DFT results

| Formula | System | Theory | Remark | Segregation energy from substitutional solution in bulk molybdenum (negative when the solute is bound) [eV] |
|---|---|---|---|---|
| Ge impurity at the bcc-Mo Σ13(431)[1̄11] STGB | interstitial site of lowest energy, 1 impurity atom per 1.01 nm² | r2SCAN | this method missed its lab check | 0.63 |